Calculated properties

Calculations on the Σ5 (310)[001] symmetric tilt coincidence-site-lattice boundary in CsCl-type IrAl with Mn occupying the Ir site (Γ = 1/0.85 atoms/nm²) with RPBE (remark: not checked against measurements) yield a solute segregation energy to the energetically preferred site from a substitutional site in bulk IrAl (negative if bound) of 0.19 eV.

With B2GP-PLYP-D3(BJ)//ωB97X-D3(BJ), we obtain for the gas-phase dissociative electron attachment e⁻ + SiClBr → SiCl + Br⁻ (remark: not checked against measurements) a thermochemical onset at 0 K of 0.46 eV.

With rev-vdW-DF2, we obtain for cleavage of hydrogen from surface-bound CH₃NCH₂, with CH₃NCH and H both staying adsorbed, on TaSi₂(10-12) terminated by silicon a r(C···H) of the scissile bond in the transition structure of 1.52 Å, a ν_imag of the transition state (magnitude, slab frozen) of 870 1/cm, a net Bader charge of the adsorbate at the transition state of -1.53 e and a ZPVE correction to the forward barrier height of -0.15 eV.

Calculations on K adatom on a free-standing 1T-HfS₂ monolayer with a nearest-neighbour S divacancy across the layer, one vacancy in the top and one in the bottom face with rev-vdW-DF2 on r²SCAN+rVV10 geometries (remark: the same calculation in r2SCAN+rVV10 missed its lab check) yield a −ΔE_ads at the most stable site, relative to the free atom of 2.38 eV, an energy of the transition state for crossing the sheet, with the free atom as zero of 0.31 eV, an energy of the lowest-energy site referenced to the adatom on the pristine sheet of 0.28 eV and a saddle-point energy for permeation through the sheet, relative to an adatom on the pristine sheet of 2.96 eV.

Calculations on Cl₂ on clean MgO(100) (undissociated, 0.71 molecules/nm²) with rev-vdW-DF2//r²SCAN+rVV10 (remark: not checked against measurements) yield an adsorption energy E_ads (negative = exothermic) of -0.69 eV.

Calculations on Cu on the N site in Ta₄N₃ (space group I4/mmm) (ordered alloy, lowest of the nonequivalent lattice sites) with optB86b-vdW on r²SCAN geometries (remark: not checked against measurements) yield an E_sol(Cu) vs. bulk Cu and N₂ of 5.72 eV.

Calculations on CClBr₂I → CClBr₂ + I (gas phase) with CCSD(T)//ωB97X-D3(BJ) (remark: not checked against measurements) yield a bond cleavage energy at 0 K of 1.64 eV.

Calculations on the vacancy-mediated jump of one Mo solute atom into an adjacent vacant Cu site in copper (space group Fm-3m) (jump distance 2.53 Å, fractional displacement (0, 0.5, 0.5)) with r²SCAN (remark: not checked against measurements; not relaxed in its magnetic state) yield an energy barrier E_b of 0.63 eV.

Calculations on B-doped ZnO (P63mc, 6.25% of Zn sites substituted, 2.6×10²¹ cm⁻³) (non-SOC calculation, ordered array of neutral impurities, host at its undoped r2SCAN lattice constants) with r²SCAN (remark: the same calculation in HSE06 missed its lab check) yield a calculated bandgap shift upon doping, measured between the host-like band edges of -0.194 eV.

Calculations on a single Ru adatom on the hcp Ru (10-12) surface (in a larger cell of 128 sites, ideal cut, lowest-energy termination) with r²SCAN (remark: not checked against measurements; uses lower magnetic states in which it wasn't relaxed; may include the magnetism of the slab's underside) yield an E^f with respect to bulk of 0.43 eV.

With HSE, we obtain for vacancy-assisted diffusion of substitutional F on O sites in bixbyite indium(III) oxide (space group Ia-3) (path: the lowest for long-range travel, charge +3) (remark: the pair may not be bound; a rival form or path lies close; not checked against measurements) a lowest principal value of the elastic dipole difference, saddle point minus orientation-averaged ground state (positive = expansive) of -1.6 eV, an intermediate principal component of the activation elastic dipole, saddle point minus orientation-averaged ground state (positive if it expands the crystal) of 5.8 eV and a largest eigenvalue of ΔP_ij = P_ij(saddle) − ⟨P_ij(ground state)⟩ averaged over orientations (positive for lattice expansion) of 7.0 eV.

Calculations on the gas-phase reaction HF + Si(OCH3)(OSiH3)3 → CH3OH + SiF(OSiH3)3 (second reactant: a molecular model of a methoxy group; surface modeled: silica) with PBE0-D3(BJ)//ωB97X-D3(BJ) (remark: not checked against measurements) yield a heat of reaction ΔH at 298 K of -33.2 kJ/mol.

Calculations on the gas-phase dissociation ClO2 → ClO + O with B2GP-PLYP-D3(BJ)//ωB97X-D3(BJ) (remark: not checked against measurements) yield a bond cleavage energy at 0 K of 2.48 eV.

Calculations on the reaction Si-Si + HF → Si-F + H-Si of one molecule with one Si-Si bond in hydrogenated amorphous silicon (a-Si:H) containing 10% hydrogen (H₁₂Si₁₀₈ supercell) (2 typical bonds, averaged) with PBE0-D3(BJ) on r²SCAN+rVV10 geometries (remark: the same calculation in r2SCAN+rVV10 missed its lab check on reaction energies; a learned potential made the glass; some cells of the glass have a lower form; many such bonds gave no path) yield a reaction energy ΔE referenced to the isolated molecule and the bare glass, negative if favorable of -0.03 eV.

With transition-state theory on r²SCAN+rVV10, we obtain for the reaction N-H* + Hf(MeCp)2Me(OMe) → N-Hf(MeCp)2Me* + MeOH (Hf(MeCp)2Me(OMe) = methoxo(methyl)bis(methylcyclopentadienyl)hafnium) on non-crystalline Si₃N₄ with 4.3 surface NH₂ and 4.3 surface NH per square nanometer (A = 1.16 nm², P = 10 Pa) (remark: this method missed its lab check on sticking probabilities; its edge-sharing tetrahedra may be unusually reactive; one patch of a glass that a learned potential made; the slab has a lower form) an Arrhenius E_a of the reaction from the adsorbed state at 250 °C of 0.90 eV, a lg(A/s⁻¹) for the forward reaction of the adsorbed reactant, T = 250 °C of 10.8, a base-10 logarithm of the unimolecular rate constant from the adsorbed state in s⁻¹ at 250 °C of 2.1, a log10(k_−1/s⁻¹) for the reverse step at 250 °C of 10.5 and a decadic logarithm of the reaction probability per incident molecule at 250 °C of -8.6.

With r²SCAN+rVV10, we obtain for Au5 cluster adsorbed on clean TiN(100) (lowest total energy among the structures sampled, no cluster-surface reaction) (remark: this method missed its lab check; a larger cell may hold a lower, longer shape; the program warned about an electronic state) an energy released per atom when isolated adatoms aggregate into the cluster (positive if exothermic) of 0.28 eV and an E_(N−1) + E_1 − E_N (adsorbed clusters and isolated adatom) of 0.40 eV.